{"formula": "NbVMo2", "sg": "P4/mmm", "xc": "GGA-PBEsol", "bulk modulus [GPa]": 236}
{"formula": "LaRu", "sg": "P63/mmc", "xc": "HSEsol", "bulk modulus [GPa]": 98}